Computed values

We ran MACE-MPA-0 (machine-learned potential) on Sr2AlTaSe6 (space group C2/m) and found that its minimum optical phonon frequency ω_min at the Γ point (imaginary modes negative) is -29.63 1/cm.